[HSE06-D3(BJ)//r2SCAN+rVV10 with a CCSD(T) cluster correction] α-cristobalite SiO2(101) with 4.9 single silanols per nm², reaction O-H* + Si2Cl6 → O-SiCl3* + SiHCl3 (first ligand exchange; SiCl3 = trichlorosilyl), 1.63 nm² cell (remark: r2SCAN+rVV10 missed its lab check on barriers; a higher saddle may lie on the way): Ea (from the adsorbed state) = 1.64 eV, energy of the activated complex with the isolated reactants taken as zero = 0.97 eV, ΔE‡_rev (adsorbed products → TS) = 2.92 eV, overall barrier height including desorption, max(Ej − Ei) over all states i and later states j = 1.64 eV
[HSE06-D3(BJ)//r2SCAN+rVV10] F-terminated Si(100)-(2×1), one F per dimer atom, etch step (*Si)2(*SiF)GeF → the surface without it + GeF2(g) (GeF2 leaving, with its neighbour's F; Ge in place of the reacting Si atom), surface area of 1.18 nm² per cell (remark: r2SCAN+rVV10 missed its lab check on barriers; a higher saddle may lie on the way; for the first to leave a perfect terrace; the saddle covers only part of the step; the saddle may be that of another motion): activation energy = 4.34 eV, activation energy of the reverse reaction, measured from an intermediate = 0.42 eV, highest overall barrier between any state and a later state, with the desorption step counted = 4.92 eV
[HSE06-D3(BJ)//r2SCAN+rVV10] otherwise clean Si(001)-(2×1) with a Ge top layer, reaction SiH2* → SiH* + H* (decomposition of an adsorbed fragment; the group's H moves to a surface Ge atom that is bonded to its site) bridging neighbouring atoms of two dimers in one row (Ge and Ge), A = 2.36 nm² per surface cell (remark: r2SCAN+rVV10 missed its lab check on barriers; the reference surface relaxed to a lower form): activation energy = 1.25 eV, reverse barrier = 0.81 eV